Calculated properties

formula	symmetry	case	theory	remark	result
gas-phase reaction IrCp(CO)(OH2) → IrCp(CO) + H2O	-	-	PBE0-D3(BJ)	-	interatomic distance from iridium to the oxygen atom of the leaving ligand in the reactant 2.183 Å; Wiberg-Mayer bond order to the leaving group (total) 0.29; relaxed bond force constant k_relaxed for the bond that dissociates 115 N/m; Bader fragment charge of the leaving ligand before dissociation 0.11 e; non-ZPE-corrected dissociation energy to fragments in their unrelaxed geometries 109 kJ/mol
amorphous multicomponent oxide with In, Ga and Zn cations in a mole ratio of 2:1:1	-	O atom (bonded to 3 In at 2.04 to 2.09 Å), pristine, quenched model 3	r2SCAN meta-GGA	such values missed their lab check; a learned potential made the glass	oxygen-17 quadrupolar coupling C_Q 6.00 MHz; electric-field-gradient (EFG) asymmetry η 0.36
VO(OH)⁻ + OH channel of dissociative attachment to VO(OH)2 in the gas phase	-	-	B2GP-PLYP-D3(BJ)//ωB97X-D3(BJ)	not checked against measurements	thermochemical onset at 0 K 3.69 eV
Pca2₁ HfO2 with 6.25% Nd on cation sites, compensated by vacancies on 1.56% of O sites	-	single-domain (111) epitaxial film at 0% in-plane biaxial strain, single Hf30Nd2O63 SQS, 1 ∥ long axis, 3 ∥ polarization defined relative to the fluorite phase	DFT (PBEsol)	not checked against measurements	effective piezoelectric coefficient d33,f of a clamped film along the film normal -2.44 pm/V
β-Ga2O3	C2/m	vacancy of Ga, on the Ga site with 4 O neighbours at a mean 1.84 Å, net spin 1 μB at charge 0 and 2 μB at charge -1, in a metastable form at charge 0	r2SCAN meta-GGA	one charge is never the lowest (negative U); may be a broken-symmetry spin state; from an extrapolated curve; such values missed their lab check	lattice relaxation energy in charge state 0, starting from the relaxed structure of charge state -1 0.72 eV; dimensionless Huang–Rhys coupling constant S for the defect relaxing in charge state 0 from its charge -1 geometry 18
amorphous WO3 slab with a surface OH density of 4.1 per nm², modeling the native oxide on tungsten	-	inhibitor layer of butylphosphonic acid (bound by BuPO3H2 + OH* → PC4H10O3* + H2O), inhibitor coverage 0.7 nm⁻² (molecules), 1.46 nm² cell	r2SCAN+rVV10	one patch of a glass that a learned potential made	van der Waals surface coverage 0.27; diameter of the largest pinhole in the layer 8.0 Å; average elevation of the molecules' outermost atoms above the surface 3.5 Å
dissociation of adsorbed acac into adsorbed CH3CCHC(CH3)O and O on Mo(110)	-	acac: acetylacetonate	rev-vdW-DF2	-	TS C···O distance (bond cleavage) 1.85 Å; ν_imag of the transition state (magnitude, slab frozen) 469 cm⁻¹; net atomic Bader charges summed over the adsorbate in the transition state -2.16 e; ZPVE correction to the forward barrier height -0.11 eV
SrHg2	P6/mmm	r2SCAN structure	r2SCAN + spin-orbit coupling + Boltzmann transport with a constant mean free path	the same calculation in r2SCAN missed its lab check; the lattice has imaginary phonons at 295 K in one or more functionals	Hall carrier concentration nH at 295 K (from the magnitude of the mean RH) 2.07 ×10²² cm⁻³; Hall-effect mobility at 295 K per nm of carrier mean free path 1.67 cm²/(V s)
amorphous InGaZnO4 of low density (5.53 g/cm³)	-	O atom (neighbours Ga at 1.87 Å (which has 4 O), Zn at 2.01 Å (4 O), In at 2.20 Å (5 O); 3.89 Å from the defect) at an O vacancy holding one H (charge -1; as H on metal; the missing O was bonded to 3 In and 1 Ga; nearest metals Ga at 2.0 Å, In at 2.2 Å, In at 2.3 Å, In at 2.7 Å and In at 3.0 Å)	r2SCAN ΔSCF	not checked against measurements; a learned potential made the glass; metals trap two of the electrons, and in HSE06 such forms are almost never as stable as charge +1; without the cell's charged background, about 0.2 eV higher per unit of positive charge	O 1s core-level binding energy shift relative to the O average in the defect-free film -0.13 eV
amorphous In-Ga-Zn oxide (In:Ga:Zn = 1:4:1)	-	O atom (bonded to 1 In, 1 Ga and 1 Zn; 2.82 Å from the defect) at an O vacancy holding one H (charge -1; as H on metal; the missing O was bonded to 3 Ga; nearest metals Ga at 1.5 Å, Ga at 1.6 Å, Ga at 2.1 Å, Ga at 2.7 Å and Ga at 3.4 Å)	r2SCAN meta-GGA	not checked against measurements; a learned potential made the glass; metals trap two of the electrons, and in HSE06 such forms are almost never as stable as charge +1; without the cell's charged background, about 0.2 eV higher per unit of positive charge; with the core hole its sign may differ	initial-state O 1s core-level binding energy shift relative to the O average in the defect-free film -0.72 eV; defect-induced initial-state shift in the O 1s binding energy of the same atom -0.27 eV
β-Si3N4(0001) surface with 6.0 NH2/nm² and 6.0 NH/nm²	-	reaction N-H* + N-SiH2(NHtBu)* → (N)2SiH2* + tBuNH2 (later ligand exchange; following N-H* + SiH2(NHtBu)2 → N-SiH2(NHtBu)* + tBuNH2; the grafted Si is bonded to one NH of the surface), 1.50 nm² simulation cell	ωB97M-V//r2SCAN+rVV10 with a CCSD(T) cluster correction	r2SCAN+rVV10 missed its lab check on barriers	activation energy Ea 2.10 eV; reverse reaction barrier relative to the adsorbed product state 1.81 eV
bare, unpassivated (100) TiN	-	C atom (bonded to 2 H and 2 C; one of 2 alike) of intact adsorbed BuOH, surface coverage 0.86 nm⁻²	RPBE ΔSCF on r2SCAN+rVV10 geometries	not checked against measurements; the hole is probably overscreened in this small cell	core-level C 1s binding-energy shift (relative to C bonded to 2 H and 2 C in gaseous BuOH, 1.52 and 1.52 Å from its heavy neighbours, after adding the adsorbate-free surface's work function) -1.34 eV
freestanding (001)-oriented ZrO2 thin film 4 cation layers thick, cut from the ferroelectric orthorhombic Pca2_1 phase	-	polar axis [001], positive face: F⁻ added, negative face: O → F, 1 each per 27 Å²	r2SCAN+rVV10	not checked against measurements; the k-mesh can miss a band edge	ionization potential E_vac − E_VBM at the positively polarized surface 6.23 eV; ionization potential of the negatively polarized surface 7.35 eV; P+ surface electron affinity 2.70 eV; χ (P⁻ surface) 3.83 eV; calculated E_gap (counting any surface states) 3.53 eV
the gas-phase dissociative ionization e⁻ + GeEtCl3 → GeEtCl2 + Cl⁺ + 2 e⁻	-	-	r2SCAN-D4//ωB97X-D3(BJ)	not checked against measurements	thermochemical onset at 0 K 16.96 eV
decomposition of adsorbed MoOCl4 to adsorbed MoCl4 and adsorbed O on the silicon-terminated (10-11) face of hexagonal MoSi2	-	-	rev-vdW-DF2	this method puts whole depositions too far uphill; the surface itself rearranges	ΔrE for separately adsorbed species 0.04 eV
Ge(100)-(2×1), with one Cl on each dimer atom	-	etch step H(g) → H (on its neighbour Ge), with the surface's Ge-Ge parted (the first reaction of H• near the Ge-Ge back bond of (*Ge)2(*GeCl)GeCl), 1.28 nm² cell	HSE06-D3(BJ)//r2SCAN+rVV10 with a ωB97M-V cluster correction	r2SCAN+rVV10 missed its lab check on barriers; a lower path may exist; another bond may react more easily; semilocal DFT tends to lower or remove radicals' barriers; the saddle may be that of another motion	ΔE‡ relative to the adsorbed state 0.03 eV; apparent activation barrier relative to the separated reactants 0.02 eV; barrier height for the reverse reaction 1.08 eV; overall energy barrier (largest energy rise from any state to any later state) 0.03 eV